When Ca5Ge2N6 (C2/m) is calculated with DFT-r2SCAN, the magnetic moment is 0.00 μB/atom.